Calculated properties

Ta2Nb3VC3 (P3m1), neutral Nb-on-Ta antisite (site 2 of 2), 36-atom cell; DFT-LDA; DOS within ~0.4 eV of E_F 0.505 states/eV per atom
Cd3MgO8Sn2 (Pm); r²SCAN; volume 12.2 Å³ per atom
Tl3AsSe2S (Cm); HSE06@PBE; calculated band gap E_g 1.17 eV
O4SrW (C2/c), Ti on the W site, 1/4 substitution; GGA-PBEsol; total spin moment m_s of the cell 2 μ_B; largest local magnetic moment (spin contribution) 0.371 μ_B
AlGaSb2 (Pmn2_1); PET-OMat-S (machine-learned potential); lowest Γ-point phonon frequency excluding acoustic modes (imaginary reported as negative) 43.86 cm-1
Fe4Ni5, (100) slab, approx. thickness: 11 Å, orientation: {110} (parent cubic basis); HISS (remark: doubtful: the run may have ended in a false, metastable or unconverged electronic or spin state); work function Φ 3.71 eV
D03 Fe3Ga (Fm-3m), Pt substituting for Fe (next to 4 Fe and 4 Ga), 1 in 24; r²SCAN (remark: doubtful: the average over energy may be far from the value at the Fermi level itself, and can even change the other way); DOS within ~0.4 eV of E_F 0.676 states/eV per atom
Ir2NbRh (P4/mmm); HISS; elastic stiffness constant C33 578.1 GPa; elastic stiffness constant C44 276.1 GPa; ν_H 0.232
GaPdRh (I4mm); PET-OMAD-S (machine-learned potential); modulus of rigidity (Hill average) 64.35 GPa; Hill-averaged Young's modulus 173.4 GPa; elastic stiffness constant C11 258.1 GPa; elastic stiffness constant C12 142.4 GPa; elastic stiffness constant C13 167.4 GPa; elastic stiffness constant C33 230.9 GPa
Ba2CN2Br2 (C2/m), Te substituting for Br, 1 in 8; rVV10; total spin moment m_s of the cell 1 μ_B; largest local magnetic moment (spin contribution) 0.353 μ_B
Pb3SeSn2Te4 (Cm), neutral Pb vacancy (site 2 of 3), 30-atom supercell, referenced to the pure elements; GGA-PBEsol; energy of formation 1.54 eV
SZr (P4/nmm); vdW-DF-cx; DOS within ~0.4 eV of E_F 0.611 states/eV per atom
Mo3VSeTe7 (P3m1); r2SCAN+rVV10; lattice parameter along the a axis 3.529 Å; unit cell dimension c 28.03 Å
Na3S4Ta (I-42m); r²SCAN; lattice parameter along the a axis 6.175 Å; unit cell dimension c 11.79 Å
Cu4Nb3Ni8Ta (Fmm2); r²SCAN; DOS within ~0.4 eV of E_F 0.581 states/eV per atom; enthalpy of mixing ΔH_mix from the Pmmn end members NbNi2Cu and TaNi2Cu 0.058 meV per atom
VPt4 (I4/m); MEAM (force field); lowest Γ-point phonon frequency excluding acoustic modes (imaginary reported as negative) 117.6 cm-1